Within r²SCAN shifted to the HSE06 gap, Fr3BiF7 (Cm, no. 8) is found to have a long-wavelength birefringence of 0.056, a 589 nm birefringence of 0.038 and a photon energy hν at the 1 per micron onset of direct absorption of 1.47 eV.
K5UO6 (C2/m, no. 12) was studied in r²SCAN shifted to the HSE06 gap, where its long-wavelength birefringence equals 0.022 and its photon energy hν at the 1 per micron onset of direct absorption equals 1.27 eV.
Within r²SCAN shifted to the HSE06 gap, RbKBiF6 (P-31c, no. 163) is found to have a long-wavelength birefringence of 0.012, a 589 nm birefringence of 0.044 and a photon energy hν at the 1 per micron onset of direct absorption of 1.63 eV.